First-principles data

- Hf2MnCo (P4/mmm), (110) surface, 6.6 Å film: PBE (remark: doubtful) vacuum work function 4.25 eV
- Au, (111) surface slab, approximately 12 Å thick, with Ag on the outermost Au sites: PBEsol vacuum work function 4.69 eV
- (11-20) ordered InP0.4As0.2Sb0.4 surface (R3m), film 8.7 angstroms in thickness: r²SCAN CBM depth below vacuum 3.89 eV
- SnGeSe2 (Pmc21), sheet, 3 layers: rev-vdW-DF2 (remark: doubtful) CBM depth below vacuum 4.47 eV
- (010) In5NP3As surface (Imm2), film 8.2 angstroms in thickness: r²SCAN γ_surf 0.68 J m-2
- FeCoPtNi (Pmm2): PBEsol density of electronic states g(E) within roughly 0.2 eV on either side of the Fermi level 1.023 states/eV per atom, mean magnitude of the group velocity on the Fermi surface 2.774 10⁵ m/s, spin polarisation near the Fermi level -60.30 %, largest single-site spin moment (m_max) 2.749 μ_B
- MnCoF4, (100) surface slab, ~10 Å thick ({110} of the parent tetragonal lattice), outermost F replaced by Cl: PBEsol computed energy gap 0.00 eV
- CsMnP (P4/nmm), (100) surface, 9.5 Å film: LDA (remark: doubtful: it includes the strain energy of another functional's geometry) γ_surf 0.68 J m-2
- Bi4Sb2Te3S6, nanosheet: PBEsol ionisation energy 5.56 eV
- ordered Mg0.25Zn0.75O (P3m1), neutral native O interstitial, supercell size: 32 atoms, reference: pure elements: r²SCAN (remark: doubtful: it includes the strain energy of another functional's geometry) formation energy E_f 2.11 eV
- ScIn2N3 (Cmc2_1): r²SCAN unit-cell edge length a 10.63 Å, b-axis lattice constant 6.130 Å, unit-cell parameter c 5.614 Å, ρ_calc 5.751 g/cm^3, average nearest-neighbor distance 2.123 Å, minimum nearest-neighbour distance 2.102 Å
- hexagonal CuS, neutral S vacancy (4-fold site), 36 atoms per supercell: r²SCAN average outward displacement of the defect's nearest neighbors -0.481 Å, greatest distance moved by any host atom 1.015 Å